First-principles data

When Ba2Cu3O4Cl2 (I4/mmm) is calculated with SCAN, the E_f is -1.81 eV/atom.
We ran hybrid DFT (HSE06) on Mn5Si3-type Y5Si3 and found that its E_f is -0.80 eV/atom.
We ran r2SCAN+rVV10 on ilmenite-type sodium bismuthate and found that its E_f is -1.32 eV/atom.
We ran B3LYP on filled skutterudite PrFe4P12 and found that its E_f is -0.32 eV/atom.
We ran r2SCAN+D4 on monoclinic europium(III) tungstate (No. 15) and found that its E_f is -2.68 eV/atom.
We ran optB88-vdW on weissbergite (TlSbS2) (P-1) and found that its E_f is -0.40 eV/atom.
When trigonal cerium(III) oxide (No. 164) is calculated with PBE0, the E_f is -3.59 eV/atom. Measurements on it find a formation enthalpy of -1796.2 kJ/mol, or -3.7233 eV/atom (298 K).
When fluorite uranium dioxide is calculated with PET-OMat (a learned potential that was trained on PBE), at its own relaxed structure and not DFT's, the E_f is -3.29 eV/atom. Measurements on it find a formation enthalpy of -1084 kJ/mol (CaF2 type, 298 K).